Formula	Space group	Method	Formation energy from the elements [eV atom⁻¹]
Sn3HfZr2O9	Cmmm	PBE	-2.4
CuO2Sn	P4mm	PBE+D3(BJ)	-0.8